{"compound": "ScNi4As2", "space_group": "No. 136", "system": "Y substituting for Sc, 1/4 substitution", "method": "PBEsol", "density of states N(E) averaged over approximately E_F ± 0.4 eV [states/eV per atom]": 0.725}
{"compound": "La2Pd4InGe3", "space_group": "No. 115", "method": "OFR2", "density of states N(E) averaged over approximately E_F ± 0.4 eV [states/eV per atom]": 0.583}
{"compound": "Fe7Ni2", "space_group": "No. 164", "system": "(0001) surface plane, 14.6 Å thick", "method": "r2SCAN", "total magnetic moment per atom [Bohr magnetons per atom]": 2.41}
{"compound": "TiTaW4", "space_group": "No. 65", "system": "(100) surface plane, 6.7 Å thick", "method": "r2SCAN", "mean nearest-neighbor separation [Å]": 2.683, "film thickness (nucleus to nucleus) [Å]": 4.515, "closest atom–atom distance [Å]": 2.627}